Calculated properties

formula	symmetry	system	functional	remark	result
LiBS2	I-42d	-	PBEsol	-	optical absorption threshold at 10 per micron 4.354 eV; reflectance R at λ = 589 nm 19.99 %; RI at 589 nm 2.617; optical constant k at λ = 589 nm 0.000; RI at 193 nm 2.935; optical constant k at λ = 193 nm 2.238
orthorhombic BCNi2	Amm2	3/3 SL	PET-OMat-S (machine-learned potential)	-	volume 8 Å³/atom
trigonal In3Pt2	P-3m1	-	v2-sregTM	-	density of states within about 0.4 eV of the Fermi energy 0.251 states/eV per atom
hexagonal BaCsSb	P6_3/mmc	-	r2SCAN	-	hole effective mass (harmonic mean over directions) 0.192 m0; G_VRH 15.46 GPa; E_Hill 37.80 GPa; single-crystal elastic constant C11 44.60 GPa; single-crystal elastic constant C12 17.86 GPa; single-crystal elastic constant C13 11.60 GPa
tetragonal FeGaMnNi4Si	P4/mmm	3/3 SL	HSE06	-	density of states within about 0.4 eV of the Fermi energy 0.199 states/eV per atom; spin polarization near EF 24.73 %; largest on-site spin moment 3.903 Bohr magnetons
Ti2Co4IrPt	P4/mmm	1 + 1 superlattice	PBEsol+DMFT	-	maximum PM-phase persistent d-shell moment 0.292 Bohr magnetons; max. instantaneous d moment 1.597 Bohr magnetons; mass enhancement m*/m 1.470
At2Pb	-	two-dimensional (2D) nanosheet, parallel-stacked bilayer, At on top of Pb	rev-vdW-DF2	-	adhesion energy between the two layers 0.194 J/m²
rhombohedral BiRu3SbTi2	R3m	1/1 SL	PBEsol+DMFT	-	maximum PM-phase persistent d-shell moment 0.017 Bohr magnetons; max. instantaneous d moment 1.563 Bohr magnetons
monoclinic NbAs2 (niobium diarsenide)	C2/m	-	LDA	doubtful: it includes the strain energy of another functional's geometry	formation energy -0.6 eV atom⁻¹
tetragonal O4RuW	P-42_1m	2/2 SL	r2SCAN	-	theoretical bandgap 0.3 eV
orthorhombic In4STe	Amm2	-	PET-MAD-S 1.6 (machine-learned potential)	-	volume 28 Å³/atom
orthorhombic CuGa2InLa	Imm2	-	PET-MAD-S 1.6 (machine-learned potential)	-	formation energy -0.6 eV atom⁻¹
A15 Mo3Al	Pm-3n	-	PBEsol	-	volume 15 Å³/atom
tetragonal AsBGe2	I-42d	-	r2SCAN	-	average electron effective mass 0.28 m0
cubic Re4TaTi	F-43m	-	PBEsol	-	formation energy -0.1 eV atom⁻¹
hexagonal Ir3Nb	P6_3/mmc	-	HISS+SOC	-	density of states within about 0.4 eV of the Fermi energy 0.257 states/eV per atom
rhombohedral BaNi6Sr	R-3m	1/1 SL	r2SCAN	doubtful	density of states within about 0.4 eV of the Fermi energy 1.115 states/eV per atom
SmScAs2	R-3m	-	PBEsol	-	volumetric mass density 6.314 g cm⁻³; avg. NN distance rNN 2.793 Å; a-axis length 4.007 Å; lattice parameter c 19.59 Å; average distance d_avg from As to the 6 nearest atoms 2.834 Å
monoclinic CaPZn	C2/m	-	HSE06	-	optical absorption threshold at 10 per micron 2.424 eV; reflectance R at λ = 589 nm 33.02 %; RI at 589 nm 3.696; optical constant k at λ = 589 nm 0.137; RI at 193 nm 1.231; optical constant k at λ = 193 nm 2.104
BiHfTe	-	two-dimensional (2D) nanosheet, parallel-stacked bilayer, Te on top of Hf	rev-vdW-DF2	-	theoretical bandgap 0.0 eV
AlB2-type magnesium diboride	-	-	WC	-	density of states within about 0.4 eV of the Fermi energy 0.228 states/eV per atom
orthorhombic NbNiPt	Pmmm	1/1 SL	BLYP	-	density of states within about 0.4 eV of the Fermi energy 0.769 states/eV per atom
MgYCuAsP	P3m1	1 + 1 superlattice	PBEsol	-	bulk modulus B 85 GPa
tetragonal MoRhRuW	P4/mmm	2/2 SL	PBEsol	-	formation energy -0.1 eV atom⁻¹